Simulation summary

When the (010) surface of Ca2Pd2Bi (C2/c) (8.5 Å film) is calculated with PBEsol, the electronic density of states near the Fermi level (within about 0.2 eV) is 0.423 states/eV per atom.
We ran r2SCAN+D3(BJ) on a (112̄0) slab of hexagonal vanadium disilicide (7.5 Å film) and found that its electron work function is 4.40 eV. When VSi2 (P6222) is measured, the work function is 3.2 eV (298 K).
We ran HSE06 on the (001) surface of perovskite SrIrO3 (Pnma) (11.0 Å film) and found that its computed smallest valence-to-conduction band gap at the same k-point is 0.499 eV.
When a (101̄0) slab of hexagonal PbPdYb (P6̄2m) (20.3 Å film) is calculated with r2SCAN, the average nearest-neighbor distance ⟨dNN⟩ is 2.902 Å, the slab thickness between the outermost nuclei is 18.75 Å and the shortest interatomic distance is 2.814 Å.
When a (010) slab of monoclinic In₃BiS₆ (P2₁/m) (5.8 Å film) is calculated with r2SCAN, the conduction band minimum below the vacuum level is 4.81 eV.
When a (010) slab of monoclinic wolframite-type copper(II) tungstate (16.6 Å film) is calculated with PBEsol (remark: not the ground state), the electron work function is 7.43 eV.
When MgTe (Fm-3m) is calculated with LDA, the strong optical absorption onset E_onset at 10 μm⁻¹ is 2.334 eV, the reflectance at 589 nm is 34.92 %, the real part of the complex refractive index at 589 nm is 3.887, the extinction coefficient at 589 nm is 0.087, the real part of the complex refractive index at 193 nm is 1.167 and the extinction coefficient at 193 nm is 2.649.
We ran r2SCAN on tetragonal CdRb₂F₄ (I4/mmm) and found that its atomic volume is 19.3 Å³ per atom.
We ran r2SCAN on triclinic SnPb₃S₂Se₂ (P1̄) and found that its unit-cell parameter a is 4.268 Å, its length of lattice vector b is 7.394 Å and its cell parameter along the c axis is 7.397 Å.
We ran r2SCAN0 on a neutral missing zinc atom (site 2 of 3) in monoclinic Zn₃Mg₃S₄Se₂ (Cm) (36-atom cell) and found that its computed largest spacing between adjacent energy levels near the Fermi level is 3.155 eV and its computed E_LUMO − E_HOMO is 3.155 eV.
When trigonal CuYMgP₂ (P3m1) is calculated with HSE06, the computed largest spacing between adjacent energy levels near the Fermi level is 0.881 eV and the computed E_LUMO − E_HOMO is 0.881 eV.
We ran PET-OMat-S (machine-learned potential) on tetragonal NiFe₈ (I4/mmm) and found that its Hill-averaged shear modulus GH is 71.02 GPa, its Young's modulus E in the Hill approximation is 182.1 GPa, its elastic constant C11 is 199.5 GPa, its elastic constant C12 is 102.5 GPa, its elastic constant C13 is 113.5 GPa and its elastic constant C33 is 193.8 GPa.
We ran HISS on a (100) slab of orthorhombic Ag₂S₃ (Fdd2) (12.0 Å film) and found that its computed energy gap is 2.36 eV.
When a neutral zirconium-on-cobalt antisite defect (site 1 of 4) in monoclinic NiCo₈Zr₃ (Cm) (36-atom cell, from the pure elements) is calculated with SOGGA (remark: doubtful: it includes the strain energy of another functional's geometry), the E_f is -0.01 eV.
We ran HSE06 on the (110) surface of TaPd5Al4 (P4/mmm) (8.4 Å film) and found that its electron work function is 4.70 eV.
When orthorhombic In₄AgCuSb₂Se₄ (C222) is calculated with r2SCAN, the atomic volume is 29.1 Å³ per atom.
We ran HSE06 on a (101̄0) slab of trigonal Pd₂Te₃ (P3̄m1) (7.1 Å film) and found that its computed energy gap is 0.00 eV.
When gallium incorporated on the tin sublattice in tetragonal Sn₂Ag (I4/mmm) (1 in 18) is calculated with r2SCAN+SOC, the electronic density of states near the Fermi level (within about 0.4 eV) is 0.368 states/eV per atom.
We ran N12 on the (100) surface of Sc3Se2S (Immm) (7.5 Å film) and found that its electron work function is 2.96 eV.
When tetragonal Co₅Ru₄ (I4/mmm) is calculated with PBEsol, the atomic volume is 11.5 Å³ per atom.
When phosphorus incorporated on the carbon sublattice (next to 1 Nb and 3 Ta) in trigonal NbTa₂SiC₄ (P3m1) (1 in 16) is calculated with r2SCAN, the substitution energy is 0.80 eV.
When the (101) surface of TiRu5Si4 (P4/mmm) (11.5 Å film) is calculated with HSE06, the computed energy gap is 0.00 eV.
We ran PET-OMat-S (machine-learned potential) on a neutral missing germanium atom (site 2 of 4) in monoclinic Ni₇CoGe₄ (Pm) (24-atom cell, from the pure elements) and found that its E_f is 1.95 eV.
We ran PBEsol on I substituting for Te (site 2 of 2) in La6GeTe3S2 (C2/m) (1 in 9) and found that its electronic density of states near the Fermi level (within about 0.4 eV) is 0.479 states/eV per atom.